Simulation summary

Calculations on the C–vacancy complex (C_As–V_As) in zinc-blende gallium arsenide in F-43m (charge -1, spin 1/2, about C1 symmetry, nucleus: As with 4 Ga at 2.44 to 2.49 Å, 2.49 Å from the atom with the most spin) with PBEsol on HSE06 geometries (remark: this charge is never the stable one; the isotropic part lacks core polarization; in a test radical the isotropic part was over 25% off the all-electron value) yield an isotropic ⁷⁵As hyperfine coupling a of 106 MHz and an axial ⁷⁵As hyperfine coupling b (A∥ = a + 2b) of 14.3 MHz.